Within r2SCAN, a Zn atom (bonded to 4 O at 1.93 to 2.00 Å) in amorphous In-Zn oxide (In:Zn = 1:2) (defect-free, quenched sample 3) (remark: such values missed their lab check; a learned potential made the glass) is found to have a quadrupole coupling C_Q of ⁶⁷Zn of 17.3 MHz and a field-gradient asymmetry η of 0.38.

A Zn atom (bonded to 4 O at 1.90 to 2.05 Å) in a-In–Ga–Zn–O with cation ratio In:Ga:Zn = 2:1:3 (defect-free, melt-quenched sample 7) was studied in r2SCAN (remark: such values missed their lab check; a learned potential made the glass), where its quadrupole coupling C_Q of ⁶⁷Zn equals -18.7 MHz and its field-gradient asymmetry η equals 0.55.

A Zn atom (bonded to 4 O; 3.88 Å from the defect) at interstitial H (charge -1; as a hydroxyl; nearest metals Zn at 2.4 Å, Zn at 2.4 Å, Ga at 2.5 Å, Zn at 2.9 Å and Zn at 3.1 Å) in amorphous gallium-zinc oxide (1:2 Ga:Zn) was studied in r2SCAN (remark: such values missed their lab check; a learned potential made the glass; metals trap two of the electrons, and in HSE06 such forms are almost never as stable as charge +1; includes a lasting rearrangement of the glass), where its quadrupole coupling C_Q of ⁶⁷Zn equals -23.6 MHz and its field-gradient asymmetry η equals 0.66.

Within r2SCAN, a Zn atom (bonded to 4 O; 2.48 Å from the defect) at an O vacancy holding two H (charge +2; as one H on metal and a hydroxyl; the missing O was bonded to 1 Ga and 3 Zn; nearest metals Ga at 1.8 Å, Zn at 1.9 Å, Zn at 2.5 Å, Ga at 3.2 Å and Zn at 3.2 Å) in amorphous gallium-zinc oxide (1:5 Ga:Zn) (remark: such values missed their lab check; a learned potential made the glass) is found to have a quadrupole coupling C_Q of ⁶⁷Zn of -26.4 MHz and a field-gradient asymmetry η of 0.22.

Within LAK on r2SCAN geometries, a Zn atom (bonded to 5 O; to 4 O without the defect; 2.72 Å from the defect) at interstitial H (charge -1; as a hydroxyl; nearest metals Zn at 2.4 Å, Ga at 2.5 Å, Ga at 2.6 Å, Zn at 2.7 Å and Ga at 3.0 Å) in amorphous gallium-zinc oxide (1:1 Ga:Zn) (remark: such values missed their lab check; a learned potential made the glass; metals trap two of the electrons; includes a lasting rearrangement of the glass; the sign means little, as η is near 1) is found to have a quadrupole coupling C_Q of ⁶⁷Zn of -7.6 MHz.

A Zn atom (bonded to 3 O; to 4 O without the defect; 3.38 Å from the defect) at an O vacancy holding two H (charge +2; as one H on metal and a hydroxyl; the missing O was bonded to 4 Zn; nearest metals Zn at 1.9 Å, Zn at 1.9 Å, Zn at 2.1 Å, Zn at 3.2 Å and Zn at 3.4 Å) in amorphous indium-zinc oxide (1:3 In:Zn) was studied in r2SCAN (remark: such values missed their lab check; a learned potential made the glass), where its quadrupole coupling C_Q of ⁶⁷Zn equals 54.0 MHz and its field-gradient asymmetry η equals 0.33.

A Zn atom (bonded to 4 O; 3.54 Å from the defect) at an O vacancy (charge +2; the missing O was bonded to 2 In and 2 Zn; nearest metals In at 2.4 Å, In at 2.5 Å, Zn at 2.6 Å, Zn at 2.6 Å and Zn at 3.4 Å) in amorphous indium-zinc oxide (1:5 In:Zn) was studied in r2SCAN (remark: such values missed their lab check; a learned potential made the glass), where its quadrupole coupling C_Q of ⁶⁷Zn equals -16.2 MHz and its field-gradient asymmetry η equals 0.44.

A Zn atom (with a share of the trapped electrons; neighbours O at 1.92, 2.07 and 2.34 Å; nearest metal In at 2.53 Å; 4.04 Å from the defect) at interstitial H (charge -1; as a hydroxyl; nearest metals Zn at 2.3 Å, Zn at 2.4 Å, Ga at 2.6 Å, Zn at 2.8 Å and Ga at 3.1 Å) in amorphous In-Ga-Zn oxide (In:Ga:Zn = 1:2:1) was studied in HSE06 on r2SCAN geometries (remark: such values missed their lab check; a learned potential made the glass; metals trap two of the electrons, and in HSE06 such forms are almost never as stable as charge +1), where its quadrupole coupling C_Q of ⁶⁷Zn equals 30.6 MHz and its field-gradient asymmetry η equals 0.88.

Within r2SCAN, a Zn atom (bonded to 4 O at 1.94 to 2.08 Å) in amorphous gallium-zinc oxide (2:1 Ga:Zn) (defect-free, melt-quenched sample 3) (remark: such values missed their lab check; a learned potential made the glass) is found to have a quadrupole coupling C_Q of ⁶⁷Zn of 12.6 MHz and a field-gradient asymmetry η of 0.77.

Within LAK on r2SCAN geometries, a Zn atom (bonded to 4 O; 3.34 Å from the defect) at interstitial H (charge -1; as H on metal; nearest metals Ga at 1.5 Å, Ga at 2.7 Å, Ga at 2.8 Å, Ga at 3.2 Å and Zn at 3.3 Å) in low-density amorphous structure of InGaZnO4 at 5.53 grams per cubic centimetre (remark: such values missed their lab check; a learned potential made the glass; usually not the lowest form at this charge; includes a lasting rearrangement of the glass) is found to have a quadrupole coupling C_Q of ⁶⁷Zn of -20.3 MHz.

A Zn atom (bonded to 4 O at 1.94 to 2.03 Å) in a-In–Ga–Zn–O with cation ratio In:Ga:Zn = 1:3:6 (defect-free, melt-quenched sample 5) was studied in r2SCAN (remark: such values missed their lab check; a learned potential made the glass), where its quadrupole coupling C_Q of ⁶⁷Zn equals -21.2 MHz and its field-gradient asymmetry η equals 0.55.